First-principles data

Formula  System  Theory  Remark  O 1s binding energy shift in the initial-state approximation, relative to the O mean in the pristine film [eV]  Initial-state oxygen 1s core-electron binding energy minus that of the same atom without the defect [eV]
InGaZnO4 (amorphous)  O atom (bonded to 3 In and 1 Zn; 3.28 Å from the defect) at an O vacancy holding two H (charge +2; as one H on metal and a hydroxyl; the missing O was bonded to 1 Ga and 3 Zn; nearest metals Zn at 1.8 Å, Zn at 1.9 Å, Zn at 2.7 Å, Ga at 3.1 Å and In at 3.4 Å)  r2SCAN  not checked against measurements; a learned potential made the glass; without the cell's charged background, about 0.2 eV higher per unit of positive charge; with the core hole its sign may differ  0.15  0.12